Formula; System; Functional; Remark; Result
a free-standing (001) film of 12 cation layers cut from polar orthorhombic (Pca21) ZrO2; polar axis c, with 2 H2O taken up on each face and 1 × (H⁺ taken off on the positive face and H⁺ added on the negative face) per 27 Å² cell; r2SCAN+rVV10; "not checked against measurements; sensitive to the arrangement of H; the k-mesh can miss a band edge"; "electron affinity E_vac − EC (bulk EC, surface with positive bound polarization charge) 1.85 eV; electron affinity from the bulk CBM at the negative polar surface 0.91 eV"
6-cation-layer unsupported (010) slab of polar Pmn2_1 HfO2; indices in the a, b, c = 3.4, 5.1, 3.8 Å setting, adsorbate-free; HSE06 on r2SCAN+rVV10 geometries; "not checked against measurements; the k-mesh can miss a band edge"; electron affinity (EA) based on the bulk conduction band edge, averaged over the top and bottom surfaces 3.30 eV